compound & case & theory & remark & E$_{vac}$ − E$_F$ [eV] \\
\hline
VSe$_2$ & substitutional chlorine on the selenium site ($\mathrm{Cl_{Se}}$) in a sheet, 1 of 24 replaced & LDA & doubtful & 5.7 \\